DFT results

| Formula | Symmetry | lab value | Method | Result |
|---|---|---|---|---|
| Bi₄Nb₂O₁₁ | P-1, #2 | - | DFT-r2SCAN | electron effective mass at 4° from the normal to the ac plane 0.76 m₀; conduction-band effective mass at 4° from the c axis 2.2 m₀ |
| SrSe₃ | Aea2, #41 | - | r2SCAN+rVV10 | electron effective mass along c 0.43 m₀; electron mass parallel to the b-axis 0.55 m₀; electron effective mass along a 0.58 m₀ |
| Fr₅O₆At | C2/m, #12 | - | r2SCAN+rVV10 | conduction-band effective mass at 6° from the c axis 0.41 m₀; mn* at 6° to the bc-plane normal 0.45 m₀; electron mass parallel to the b-axis 0.50 m₀ |
| BaMgSi | Pnma, #62 | - | DFT-r2SCAN | electron mass parallel to the b-axis 0.44 m₀; electron effective mass along a 0.71 m₀; electron effective mass along c 0.79 m₀ |
| Mg2Ni3O8 | P63mc | - | r2SCAN+U | mn* parallel to the (001) plane 1.6 m₀; electron effective mass along c 2.2 m₀ |
| La4N2Se3 | C2/c | - | r2SCAN+rVV10 | conduction-band effective mass at 44° from the a axis 0.75 m₀; electron mass 44° off the ab-plane normal 0.78 m₀; electron mass parallel to the b-axis 4.9 m₀ |
| C12H16CaN12O16Rb2 | C2/m | - | r2SCAN+rVV10 | electron mass 23° off the ab-plane normal 1.4 m₀; effective mass of electrons at an angle of 8° to [10−1] 10 m₀; electron mass parallel to the b-axis 32 m₀ |
| AlCl₃ | C2/m, #12 | - | r2SCAN+rVV10 | effective mass of electrons at an angle of 16° to [101] 0.88 m₀; effective mass of electrons at an angle of 14° to [10−1] 1.1 m₀; electron mass parallel to the b-axis 1.3 m₀ |
| CsAgCl₂ | Cmcm, #63 | - | r2SCAN+rVV10 | electron effective mass along a 0.39 m₀; electron effective mass along c 0.43 m₀; electron mass parallel to the b-axis 0.43 m₀ |
| DyOI | P4/nmm | - | r2SCAN+rVV10 | mn* parallel to the (001) plane 2.3 m₀; electron effective mass along c 1.2 m₀ |
| Mn₂NbV₃O₁₂ | C2/m, #12 | - | r2SCAN+U | electron mass parallel to the b-axis 1.4 m₀; mn* at 2° to the bc-plane normal 2.9 m₀; conduction-band effective mass at 2° from the c axis 9.5 m₀ |
| C7H7NO2S | P21/c | - | r2SCAN+rVV10 | electron mass 12° off the ab-plane normal 30 m₀; conduction-band effective mass at 12° from the a axis 37 m₀; electron mass parallel to the b-axis 50 m₀ |
| C₁₆H₂₀FNO₂ | P1, #1 | - | r2SCAN+rVV10 | effective mass of electrons at an angle of 10° to the crystallographic b axis 5.5 m₀; mn* at 10° to the bc-plane normal 9.3 m₀; electron mass 3° off the ab-plane normal 19 m₀ |
| RbAg₂Hg₂F₇ | Immm, #71 | - | DFT-r2SCAN | electron effective mass along a 0.40 m₀; electron effective mass along c 0.41 m₀; electron mass parallel to the b-axis 0.46 m₀ |
| Ba₂InCrTe₅ | Cmc2₁, #36 | - | r2SCAN+rVV10 | electron effective mass along a 0.41 m₀; electron effective mass along c 0.63 m₀ |
| TbAgSe2 | I41md | - | DFT-r2SCAN | mn* parallel to the (001) plane 0.29 m₀; electron effective mass along c 0.16 m₀ |
| InIBr₂ | P-1, #2 | - | r2SCAN+rVV10 | effective mass of electrons at an angle of 7° to [11−1] 0.67 m₀; effective mass of electrons at an angle of 18° to [011] 0.91 m₀; effective mass of electrons at an angle of 12° to [1−10] 1.6 m₀ |
| K3Hg2CdF9 | P-3m1 | - | DFT-r2SCAN | mn* parallel to the (001) plane 0.43 m₀; electron effective mass along c 0.47 m₀ |
| Rb₂H(BH₄) | Imm2, #44 | - | DFT-r2SCAN | electron effective mass along c 0.92 m₀; electron effective mass along a 1.5 m₀; electron mass parallel to the b-axis 1.8 m₀ |
| cinnabar-type HgTe | - | HgTe (cubic, F-43m): electron mass 0.03 m_e; HgTe (zincblende): electron mass 0.03 m_e (density-of-states) | r2SCAN+rVV10 | mn* parallel to the (001) plane 0.42 m₀; electron effective mass along c 0.22 m₀ |
| Tl₂ThTe₃ | C2/m, #12 | - | r2SCAN+rVV10 | me* along [10−1] 1.3 m₀; effective mass of electrons at an angle of 2° to [101] 2.0 m₀; electron mass parallel to the b-axis 2.9 m₀ |
| RbIrS₂ | R3m, #160 | - | DFT-r2SCAN | mn* parallel to the (001) plane 0.39 m₀; electron effective mass along c 0.81 m₀ |
| CsPbMn2Cl8 | P-3 | - | r2SCAN+U+rVV10 | mn* parallel to the (001) plane 1.5 m₀; electron effective mass along c 1.1 m₀ |
| Rb2Ag2USe4 | C2/m | - | r2SCAN+rVV10 | electron mass parallel to the b-axis 3.2 m₀; electron effective mass along a 25 m₀ |